Calculated properties

With r²SCAN+D4 (on a learned potential's structures, which DFT didn't relax again where its forces were small, with any size correction from that potential's own relaxations), we obtain for BiO2 (space group C2/c) (ion: O, by: vacancy, directions: 1) (remark: here with no correction for the supercell's size) a migration barrier for O by vacancies along the easiest path of 0.45 eV.
With r²SCAN (on a learned potential's structures, which DFT didn't relax again where its forces were small, with any size correction from that potential's own relaxations), we obtain for MgZn$_5$Ti$_{12}$O$_{30}$ (space group P1, #1) (remark: here with no correction for the supercell's size) a migration barrier for O by vacancies along the easiest path of 0.39 eV.
Calculations on K$_2$LaSb$_3$O$_{10}$ (space group P23, #195) (ion: O, by: vacancy, directions: 1) with r²SCAN (on a learned potential's structures, which DFT didn't relax again where its forces were small, with any size correction from that potential's own relaxations) yield a migration barrier for O by vacancies along the easiest path of 3.17 eV.
With r²SCAN+U (on a learned potential's structures, which DFT didn't relax again where its forces were small, with any size correction from that potential's own relaxations), we obtain for MgFe$_2$O$_4$ (space group R$\bar{3}$m, #166) (ion: O, by: vacancy, directions: 1) a migration barrier for O by vacancies along the easiest path of 0.97 eV.
Calculations on Mg$_2$NiO$_3$ (space group C2/m, #12) with r²SCAN+U (on a learned potential's structures, which DFT didn't relax again where its forces were small, with any size correction from that potential's own relaxations) yield a migration barrier for O by vacancies along the easiest path of 2.29 eV.
Calculations on CuV2O6 (space group P21/c) (ion: O, by: vacancy, directions: 1) with r²SCAN (on a learned potential's structures, which DFT didn't relax again where its forces were small, with any size correction from that potential's own relaxations) yield a migration barrier for O by vacancies along the easiest path of 0.15 eV.
Calculations on Mg7Fe2O9 (space group C2) with r²SCAN+U (on a learned potential's structures, which DFT didn't relax again where its forces were small, with any size correction from that potential's own relaxations) (remark: here with no correction for the supercell's size) yield a migration barrier for O by vacancies along the easiest path of 0.79 eV.
With r²SCAN (on a learned potential's structures, which DFT didn't relax again where its forces were small, with any size correction from that potential's own relaxations), we obtain for CaBiZnO2(AsO4) (space group Pnma) (ion: O, by: vacancy, directions: 1) (remark: here with no correction for the supercell's size) a migration barrier for O by vacancies along the easiest path of 0.37 eV.
With r²SCAN (on a learned potential's structures, which DFT didn't relax again where its forces were small, with any size correction from that potential's own relaxations), we obtain for Ag$_3$SbO$_4$ (space group P4$_1$22, #91) a migration barrier for O by vacancies along the easiest path of 0.49 eV.
With r²SCAN+U (on a learned potential's structures, which DFT didn't relax again where its forces were small, with any size correction from that potential's own relaxations), we obtain for delafossite CuAlO$_2$ (space group R$\bar{3}$m, #166) (ion: O, by: vacancy, directions: 1) a migration barrier for O by vacancies along the easiest path of 1.22 eV.
Calculations on double perovskite Ba$_2$MgMoO$_6$ (ion: O, by: vacancy, directions: 1) with r²SCAN+U (on a learned potential's structures, which DFT didn't relax again where its forces were small, with any size correction from that potential's own relaxations) yield a migration barrier for O by vacancies along the easiest path of 1.45 eV.
With r²SCAN+U (on a learned potential's structures, which DFT didn't relax again where its forces were small, with any size correction from that potential's own relaxations), we obtain for Cu$_2$Mg$_7$O$_9$ (space group I4/mmm, #139) (ion: O, by: vacancy, directions: 1) (remark: here with no correction for the supercell's size) a migration barrier for O by vacancies along the easiest path of 3.11 eV.